{"compound": "BGaN₄Sc₂", "space_group": "Pm", "system": "constrained to the GaAl₂BN₄ lattice", "method": "r2SCAN", "average electron effective mass [m_e]": 0.60}
{"compound": "AlGa₃N₄", "space_group": "Pm", "system": "under 16 GPa pressure", "method": "r2SCAN", "average electron effective mass [m_e]": 0.25}
{"compound": "InAl5As6", "space_group": "P3m1", "system": "+3.6% shear strain between [1-100] and [11-20]", "method": "LDA", "remark": "doubtful", "average electron effective mass [m_e]": 0.33}
{"compound": "GeSi", "space_group": "Cm", "method": "PBE", "remark": "doubtful", "average electron effective mass [m_e]": 0.25}